Calculated properties

crystal, space group, system, theory, WF [eV]
W6Ta, R-3, "(10-10) surface plane, 10.3 Å film", hybrid DFT (HSE06), 4.62
nickel monoboride (NiB), I4_1/amd, "(110) surface plane, 5.2 Å film", DFT (LDA), 5.56
Ni2CoV3, P4/mmm, "(110) surface plane, 7.1 Å film", OFR2, 4.38
Bi2In3Sr2, C2/m, "(100) surface plane, 11.2 Å film", DFT (LDA), 3.58
RuV3, Cmcm, "(001) surface plane, 4.2 Å film", HSE03, 4.52
Ga2InAu4, -, "thin film exposing the (10-11) face, about 11 Å thick (on the ordered crystal's own axes)", DFT (r2SCAN), 4.51
W2V, I4/mmm, "(001) surface plane, 9.2 Å film", DFT-PBEsol, 4.38
Sn3Te, P4/mmm, "(110) surface plane, 6.1 Å film", v2-sregTM, 4.52
Zr2Mg, -, "thin film exposing the (10-11) face, about 14 Å thick, with Ca for the outermost Mg", DFT (r2SCAN), 3.36
WCo2Ni, -, "(100) film, about 9 Å thick ({110} on the underlying tetragonal axes)", DFT (LDA), 4.67
Au3SbBi2, -, "thin film exposing the (100) face, about 14 Å thick ({11-20} on the underlying hexagonal axes), with Pb for the outermost Bi", DFT (r2SCAN), 4.03
GaInCa3, Cmcm, "(001) surface plane, 10.5 Å film", hybrid DFT (HSE06), 3.12